First-principles data

- fluorine-passivated Si(100)-2×1 surface with one fluorine atom on each dimer atom, etch step (*O)(*Si)(*SiF)SiF + HF(g) → (*O)(*SiF)SiF2 + *SiH (HF breaking the Si-Si back bond; O inserted in one of its back bonds), 1.18 nm² cell: RPBE//r²SCAN+rVV10 (remark: r2SCAN+rVV10 missed its lab check on barriers) ΔE‡ relative to the adsorbed reactants 1.48 eV, relative TS energy (separated reactants = 0) 1.46 eV, backward activation energy Ea,b 2.39 eV
- Ruddlesden-Popper Sr2TiO4 with 1 Pb for Sr in 4 formula units, stress-free, space group Cm, the ideal Ruddlesden-Popper cell's axes a ≤ b: GGA-PBEsol (remark: not checked against measurements; the cell is polar, so this may be a frozen ferroelectric's response; includes local shifts around the defects) ionic dipole moment per unit volume from formal charges 4.4 μC/cm²
- cubic La2O3 [Ia-3], Bi on La's site, on the 8a site with 6 O neighbours at a mean 2.45 Å, in the growth that favours it most, with chemical potentials relative to the elements of -1.83 eV for Bi and -7.53 eV for La: r²SCAN with HSE06 band edges (remark: not checked against measurements) formation energy at the VBM for charge state +2 -2.65 eV, formation energy at the VBM for charge state +1 -0.94 eV, formation energy at the VBM for charge state 0 0.50 eV, formation energy at the VBM for charge state -1 4.57 eV, formation energy at the VBM for charge state -2 8.30 eV, defect formation energy with EF halfway between the VBM and CBM 0.50 eV
- CF3 on the bare ruthenium (0001) surface, coverage 0.99 per nm², intact: r²SCAN+rVV10 net QTAIM charge of the adsorbate -0.52 e, Δφ upon adsorption 0.18 eV, absolute Hirshfeld spin moment of the adsorbate 0.00 μB
- gas-phase reaction ScCp2(OH) → ScCp2 + OH: PBE0-D3(BJ) interatomic distance from scandium to the oxygen atom of the leaving ligand in the reactant 1.914 Å, overall Wiberg-Mayer bond order between the leaving ligand and the rest of the complex 0.91, compliance-based force constant of the bond that breaks 253 N/m, q_Bader(LG), reactant (LG = leaving group) -0.70 e, electronic dissociation energy to frozen fragments 505 kJ/mol
- Si(SiH3)2(OH)-H + HF (Si-H cleavage in water, Si cluster model), 3 further explicit waters, etchant at 1 mol/L, associative path: ωB97M-V/C-PCM//B3LYP-D4 (remark: this method missed its lab check; the change with temperature is unreliable) decadic logarithm of the Eyring–Polanyi rate per bond in s⁻¹ at 80 °C with etchant at 1 mol dm⁻³ 1.1
- one antimony atom on an unsupported 1T-HfS2 monolayer with two sulfur vacancies, one on each side, at the closest possible distance: r²SCAN+rVV10 (remark: not checked against measurements; may not be converged; leaving the opening costs more) penetration barrier through the sheet from the landing site 2.47 eV
- gas-phase dissociative electron attachment e⁻ + InMeI2 → InI2 + CH3⁻: ωB97M-V//ωB97X-D3(BJ) (remark: not checked against measurements) thermochemical threshold at 0 K 2.49 eV
- Ge-doped, O-deficient polar orthorhombic Pca2_1 Hf0.5Zr0.5O2 with Ge on 3.12% of cation sites and uncompensated vacancies on 1.56% of O sites, stress-free, one quasi-random Zr16Hf15GeO63 cell, single domain, axis 1 the long one and 3 along the polarization as counted from fluorite: GGA-PBEsol (remark: not checked against measurements) second-order elastic constant C11 357 GPa, second-order elastic constant C22 360 GPa, second-order elastic constant C33 353 GPa, second-order elastic constant C23 117 GPa, second-order elastic constant C13 106 GPa, second-order elastic constant C12 136 GPa
- the gas-phase ion-pair formation e⁻ + MoCl(CO)2 → Mo(CO)2⁺ + Cl⁻ + e⁻: PBE0-D3(BJ)//ωB97X-D3(BJ) (remark: not checked against measurements; a ground state's spin is unsure) thermochemical threshold at 0 K 7.86 eV
- Mo(CO)2* dissociation into Mo(CO)* and CO* on Mo(321): optB88-vdW//rev-vdW-DF2 (remark: this method puts whole depositions too far uphill) reaction energy with each species adsorbed separately 0.29 eV
- the reaction NH2* + O* → NH* + OH* on Ni/Si-terminated NiSi(010) (axes b < a < c): RPBE//rev-vdW-DF2 (remark: not checked against measurements) reaction energy with each species adsorbed separately 0.17 eV
- a-InGaZnO (In:Ga:Zn = 4:1:1), O atom (bonded to 2 In and 2 Ga; 2.93 Å from the defect) at an O vacancy holding one H (charge -1; as H on metal; the missing O was bonded to 3 In and 1 Zn; nearest metals Ga at 1.7 Å, In at 1.7 Å, In at 2.5 Å, In at 2.9 Å and Zn at 3.2 Å): r²SCAN (remark: not checked against measurements; a learned potential made the glass; metals trap two of the electrons, and in HSE06 such forms are almost never as stable as charge +1; without the cell's charged background, about 0.2 eV higher per unit of positive charge; with the core hole its sign may differ) initial-state ΔBE(O 1s) vs. the O mean in the defect-free film 0.41 eV, change in the atom's initial-state O 1s binding energy on introducing the defect -0.11 eV
- a-SiBCN containing 8 at.% H (Si28B24N54C8H10 cell), one He atom, at one cell's bottleneck, in a ring of 3 Si, 4 B, 1 C and 6 N atoms, centred 1.46 Å from the nearest atom of the undisturbed glass, closest contact He to H 1.74 Å: r²SCAN+rVV10 (remark: the glass is a bond-switching model) hopping distance for the barrier crossing 9.9 Å, largest net host-atom displacement for the hop across the barrier 0.0 Å, migration energy Em for that individual jump from its shallower side, computed with coarser settings 0.50 eV, ETS − E(deeper site) for that single hop at coarser settings 0.50 eV
- H at the Σ9 (221)[1-10] symmetric tilt grain boundary in fcc Rh, interstitial, 1.15 solute atoms per nm²: r²SCAN + Landauer transport (remark: this method missed its lab check on pure metals' clean boundaries; may not be converged) solute contribution to the specific grain boundary resistance 0.002 fΩ m², area-specific resistance 0.406 fΩ m², mean electron reflection probability 47.8 %, G/A (Landauer) 1.178 ×10¹⁵ S/m²
- amorphous SiO2 surface bearing 4.1 OH groups per nm², reaction O-H* + Ru(EtCp)(NC4H4) → O-Ru(EtCp)* + pyrrole (Ru(EtCp)(NC4H4) = (ethylcyclopentadienyl)(pyrrolyl)ruthenium), 1.45 nm² cell: r²SCAN+rVV10 (remark: one patch of a glass that a learned potential made; the slab has a lower form) final-state (FS) bond length of the new Ru–O bond 1.99 Å
- monoclinic ZrO2, La dopant on a Zr site, charge 0, spin 1/2, about C1 symmetry: r²SCAN on HSE06 geometries (remark: a lower, rearranged state exists) integrated spin density summed over all La sites 0.02 electrons, integrated spin density summed over all O sites 1.00 electrons, integrated spin density summed over all Zr sites -0.03 electrons
- rock-salt ZrN [Fm-3m], Ta on Zr's site next to a vacancy of Zr, in the lowest form on its migration path: GGA-PBEsol (remark: a rival form or path lies close; not checked against measurements) defect relaxation volume -6.0 Å3
- amorphous InGaZnO4 cooled from the melt at 3 K/ps, O atom (neighbours Ga at 1.87 Å (which has 4 O), Ga at 1.95 Å (5 O), In at 2.14 Å (5 O); 2.82 Å from the defect) at an O vacancy (charge +1; the missing O was bonded to 2 In and 1 Zn; nearest metals In at 2.0 Å, In at 2.1 Å, Zn at 2.1 Å, Ga at 2.9 Å and Zn at 3.4 Å): LAK on r²SCAN geometries (remark: not checked against measurements; a learned potential made the glass; this form is never the stable one in HSE06) A_iso(¹⁷O) -87.0 MHz, ¹⁷O hyperfine tensor eigenvalue closest to zero -73.0 MHz, principal ¹⁷O HFCC (middle in magnitude) -74.0 MHz, oxygen-17 principal hyperfine parameter A of largest magnitude -115 MHz
- SiFI2(ads) → SiI2(ads) + F(ads) on Si-terminated IrSi(011) (axes b < a < c): r²SCAN+rVV10//rev-vdW-DF2 (remark: not checked against measurements) reaction energy with each species adsorbed separately -0.67 eV
- Mg dopant on the Zr site at the 180° (010) domain wall in orthorhombic Pca2_1 ZrO2, with the tetragonal pattern reversed and the polar layers in register, which is locally Pbca, charge -2, defect at (0, 0, 0) of the non-polar parent's cell, one defect per 54 Å² of wall, wall moving with oxygen crossing the cation plane: HSE06 on r²SCAN+rVV10 geometries (remark: not checked against measurements; uncorrected for its images' field, which can attract the wall) easier-direction activation barrier for a domain-wall step across the defect 0.867 eV, energy barrier for the DW to step through the point defect, hard direction of motion 0.906 eV, highest overall energy barrier for domain-wall motion past the defect in the easier direction 0.870 eV, overall migration barrier of the domain wall past the defect in the harder direction 0.906 eV
- SiF4 adsorbed on fluorinated rutile TiO2(110) with 5.2 terminal and 5.2 bridging F per nm², coverage 0.87 per nm², intact: r²SCAN+rVV10 (remark: the surface is metastable, as it has a lower form) net QTAIM charge of the adsorbate 0.00 e, VL shift upon adsorption 0.03 eV
- r-TiO2 (rutile phase), (111) film strained 50% of the way to the lattice of RhO2, space group C2/m, the ideal rutile cell's axes a ≤ b: LDA (remark: the same calculation in r2SCAN+rVV10 missed its lab check; its symmetry isn't settled; r2SCAN+rVV10 missed a lab check of how strain shifts anatase's soft mode; undoped rutile TiO2 comes out much too soft) soft-mode frequency along the a axis 100 cm⁻¹, soft-mode frequency (E ∥ b) 100 cm⁻¹, soft TO mode frequency for E ∥ c 76 cm⁻¹, soft-mode dielectric strength normalised to the sum over all polar phonons (E ∥ a) 0.69, relative contribution of the soft mode to the lattice dielectric constant along b 0.69, relative weight of the soft mode in the phonon part of the permittivity (E ∥ c) 0.51
- rs-AlN with 41.7 cation% In, stress-free, one quasi-random Al28In20N48 cell: LDA (remark: not checked against measurements) cell length a 4.310 Å
- homogeneous gas reaction MoOF4 + BH3 → MoH(BH2O)F4 (addition route): ωB97M-V//ωB97X-D3(BJ) Eckart tunneling correction factor for the highest transition state at 100 °C 1, Eckart tunneling correction factor for the highest transition state at 200 °C 1, Eckart tunneling correction factor for the highest transition state at 300 °C 1, Eckart tunneling correction factor for the highest transition state at 400 °C 1
- amorphous Al2O3 with 7.2 OH per nm², reaction SiMe2(C2H4CF3)(NMe2) → SiMe2(C2H4CF3)* + NMe2* (SiMe2(C2H4CF3)(NMe2) = (dimethylamino)dimethyl(3,3,3-trifluoropropyl)silane), 1.11 nm² cell: ωB97M-V//r²SCAN+rVV10 (remark: r2SCAN+rVV10 missed its lab check on barriers; crowded by its periodic images; one patch of a glass that a learned potential made; other bonds change too; the slab has a lower form) transition-state energy relative to the adsorbed state 1.57 eV, ETS − E(separated reactants) -0.02 eV
- Al/Co-terminated CoAl(110) with adsorbed AlHF2: optB88-vdW//rev-vdW-DF2 (remark: the same calculation in rev-vdW-DF2 missed its lab check) E_ads (negative if bound) -2.59 eV, formation energy, ΔE_form, using solid Al, HF gas and H2 gas as references -5.09 eV
- non-crystalline HfO2 on top of a single MoS2 monolayer, O atom (bonded to 3 Hf at 2.05 to 2.29 Å; 6.2 Å into the amorphous HfO2 from the interface) in a stack: PBEsol ΔSCF on HSE06+D3(BJ) geometries (remark: atoms' shifts narrowly missed their lab check; one small model of the interface) EB − ⟨EB⟩ for O 1s (average taken inside the amorphous HfO2) -0.30 eV, initial-state contribution to the O 1s core-level shift relative to the mean line inside the amorphous HfO2 -0.18 eV, O 1s final-state shift vs. the mean BE inside the a-HfO2 layer -0.12 eV
- the gas-phase reaction SiHCl3 → SiCl2 + HCl: PBE0-D3(BJ) imaginary-mode wavenumber at the first-order saddle point, sign dropped 951 cm⁻¹, Si-H bond length in the transition state (breaking bond) 1.642 Å, Si-Cl bond length in the transition state (breaking bond) 2.518 Å, chlorine-hydrogen distance in the activated complex (bond being formed) 1.577 Å
- 3L MoSe2 (AbA BaB AbA), sites lettered from the bottom, anions in capitals: LDA (remark: not checked against measurements) lattice constant a (taken from the isolated layer and kept fixed) 3.244 Å, ΔV (top vacuum − bottom vacuum) 0.0 mV, P_2D (out of plane, positive upward) 0.000 pC/m
- reaction IrO(Cp)* → Ir(Cp)* + O* on Ir(211): rev-vdW-DF2 (remark: this method missed its lab check) activation energy (Ea) relative to the adsorbed reactant state 0.35 eV
- beta-Si3N4, Sn dopant on a Si site, charge -1, spin 1/2, about Cs symmetry: r²SCAN on HSE06 geometries (remark: this charge is never the stable one) integrated spin density summed over all N sites 0.55 electrons, integrated spin density summed over all Si sites 0.05 electrons, integrated spin density summed over all Sn sites 0.40 electrons